First-principles data

Compound & Space group & Method & Electronic density of states near the Fermi level (within about 0.2 eV) [states/eV per atom] \\
\hline
Ti4AgAl5 & P4/mmm & SCAN & 0.645 \\